Simulation summary

* Cs2Zr(PO4)2 (P-3m1): r²SCAN shifted to the HSE06 gap refractive index in the long-wavelength limit 1.62, ε∞ 2.62, 589 nm refractive index 1.64, Δn(λ → ∞) 0.016, optical anisotropy Δn (589 nm) 0.017, Abbe number (νd) 52
* holmium tungsten oxide Ho6WO12 (R-3): r²SCAN shifted to the HSE06 gap refractive index in the long-wavelength limit 2.02, ε∞ 4.08, 589 nm refractive index 2.06, Δn(λ → ∞) 0.040, optical anisotropy Δn (589 nm) 0.042, Abbe number (νd) 32
* TlBi3O4Br2 (Amm2): r²SCAN shifted to the HSE06 gap refractive index in the long-wavelength limit 2.34, ε∞ 5.47, 589 nm refractive index 2.46, Δn(λ → ∞) 0.132, optical anisotropy Δn (589 nm) 0.150, photon energy at which the direct absorption coefficient reaches 1 μm⁻¹ 2.98 eV
* La3Al2RhO9 (P-3m1): r²SCAN shifted to the HSE06 gap refractive index in the long-wavelength limit 2.14, ε∞ 4.57, 589 nm refractive index 2.18, Δn(λ → ∞) 0.005, optical anisotropy Δn (589 nm) 0.006, Abbe number (νd) 35
* SrPb2Br6·5H2O (C2/c): r²SCAN shifted to the HSE06 gap with spin–orbit coupling refractive index in the long-wavelength limit 1.98, ε∞ 3.93, 589 nm refractive index 2.07, Δn(λ → ∞) 0.036, optical anisotropy Δn (589 nm) 0.047, Abbe number (νd) 15
* Cs2Se2S (Cmc2_1): r²SCAN+rVV10 shifted to the HSE06 gap refractive index in the long-wavelength limit 2.08, ε∞ 4.32, 589 nm refractive index 2.31, Δn(λ → ∞) 0.375, optical anisotropy Δn (589 nm) 0.513, photon energy at which the direct absorption coefficient reaches 1 μm⁻¹ 2.19 eV
* cristobalite-He II (HeSiO2): r²SCAN shifted to the HSE06 gap refractive index in the long-wavelength limit 1.43, ε∞ 2.05, 589 nm refractive index 1.44, Δn(λ → ∞) 0.001, optical anisotropy Δn (589 nm) 0.001, Abbe number (νd) 96
* La2CuSbS5 (Cmc2_1): r²SCAN shifted to the HSE06 gap refractive index in the long-wavelength limit 3.18, ε∞ 10.1, 589 nm refractive index 3.12, Δn(λ → ∞) 0.366, optical anisotropy Δn (589 nm) 0.417, photon energy at which the direct absorption coefficient reaches 1 μm⁻¹ 1.25 eV
* Cs2KAu3As2 (R-3m): r²SCAN+rVV10 shifted to the HSE06 gap refractive index in the long-wavelength limit 2.74, ε∞ 7.50, 589 nm refractive index 3.41, Δn(λ → ∞) 0.132, optical anisotropy Δn (589 nm) 0.371, photon energy at which the direct absorption coefficient reaches 1 μm⁻¹ 2.22 eV
* indium iridium selenide InIrSe3 (C2/m): r²SCAN+rVV10 shifted to the HSE06 gap refractive index in the long-wavelength limit 3.67, ε∞ 13.5, 589 nm refractive index 3.96, Δn(λ → ∞) 0.532, optical anisotropy Δn (589 nm) 1.686, photon energy at which the direct absorption coefficient reaches 1 μm⁻¹ 1.16 eV
* PoCl3F (C2/m): r²SCAN shifted to the HSE06 gap with spin–orbit coupling refractive index in the long-wavelength limit 2.10, ε∞ 4.40, 589 nm refractive index 2.23, Δn(λ → ∞) 0.370, optical anisotropy Δn (589 nm) 0.493, Abbe number (νd) 9.9
* MnGe3I8 (R-3m): r²SCAN+U+rVV10 shifted to the HSE06 gap refractive index in the long-wavelength limit 2.62, ε∞ 6.87, 589 nm refractive index 2.87, Δn(λ → ∞) 0.125, optical anisotropy Δn (589 nm) 0.189, Abbe number (νd) 7.9
* cesium manganese oxide CsMnO2 (C2/c): r²SCAN+U shifted to the HSE06 gap refractive index in the long-wavelength limit 1.75, ε∞ 3.07, 589 nm refractive index 1.80, Δn(λ → ∞) 0.253, optical anisotropy Δn (589 nm) 0.291, Abbe number (νd) 23
* potassium thallium chloride K5TlCl6 (C2/m): r²SCAN+rVV10 shifted to the HSE06 gap refractive index in the long-wavelength limit 1.64, ε∞ 2.70, 589 nm refractive index 1.67, Δn(λ → ∞) 0.000, optical anisotropy Δn (589 nm) 0.001, Abbe number (νd) 34
* Rb2Sn(PO4)2 (P-3): r²SCAN shifted to the HSE06 gap refractive index in the long-wavelength limit 1.58, ε∞ 2.49, 589 nm refractive index 1.59, Δn(λ → ∞) 0.009, optical anisotropy Δn (589 nm) 0.010, Abbe number (νd) 67
* CsMoO2(PO4) (Fddd): r²SCAN shifted to the HSE06 gap refractive index in the long-wavelength limit 1.84, ε∞ 3.40, 589 nm refractive index 1.89, Δn(λ → ∞) 0.078, optical anisotropy Δn (589 nm) 0.088, Abbe number (νd) 27
* rubidium cadmium fluoride RbCd2F5 (Immm): r²SCAN shifted to the HSE06 gap refractive index in the long-wavelength limit 1.54, ε∞ 2.38, 589 nm refractive index 1.56, Δn(λ → ∞) 0.005, optical anisotropy Δn (589 nm) 0.005, Abbe number (νd) 71
* barium indium oxide BaIn2O4 (Pnma): r²SCAN shifted to the HSE06 gap refractive index in the long-wavelength limit 2.03, ε∞ 4.10, 589 nm refractive index 2.08, Δn(λ → ∞) 0.043, optical anisotropy Δn (589 nm) 0.045, Abbe number (νd) 27
* rubidium thallium cadmium fluoride RbTlCdF4 (I4mm): r²SCAN shifted to the HSE06 gap refractive index in the long-wavelength limit 1.65, ε∞ 2.71, 589 nm refractive index 1.67, Δn(λ → ∞) 0.010, optical anisotropy Δn (589 nm) 0.009, Abbe number (νd) 37
* CdNi(TeO3)2 (P1): r²SCAN+U shifted to the HSE06 gap refractive index in the long-wavelength limit 2.16, ε∞ 4.65, 589 nm refractive index 2.23, Δn(λ → ∞) 0.083, optical anisotropy Δn (589 nm) 0.101, Abbe number (νd) 21
* CuMg30NiO32 (P4/mmm): r²SCAN+U shifted to the HSE06 gap refractive index in the long-wavelength limit 1.66, ε∞ 2.75, 589 nm refractive index 1.67, Δn(λ → ∞) 0.006, optical anisotropy Δn (589 nm) 0.007, Abbe number (νd) 72
* barium calcium magnesium arsenide BaCaMgAs2 (Cmc2_1): r²SCAN+rVV10 shifted to the HSE06 gap refractive index in the long-wavelength limit 2.84, ε∞ 8.07, 589 nm refractive index 3.40, Δn(λ → ∞) 0.070, optical anisotropy Δn (589 nm) 0.178, photon energy at which the direct absorption coefficient reaches 1 μm⁻¹ 1.91 eV
* Pb3VBr2Cl6 (C2/m): r²SCAN+U+rVV10 shifted to the HSE06 gap refractive index in the long-wavelength limit 2.05, ε∞ 4.19, 589 nm refractive index 2.12, Δn(λ → ∞) 0.112, optical anisotropy Δn (589 nm) 0.132, photon energy at which the direct absorption coefficient reaches 1 μm⁻¹ 3.29 eV
* potassium thallium neptunium fluoride KTl2NpF8 (I-4m2): r²SCAN shifted to the HSE06 gap refractive index in the long-wavelength limit 1.79, ε∞ 3.21, 589 nm refractive index 2.06, Δn(λ → ∞) 0.033, optical anisotropy Δn (589 nm) 0.121, photon energy at which the direct absorption coefficient reaches 1 μm⁻¹ 2.05 eV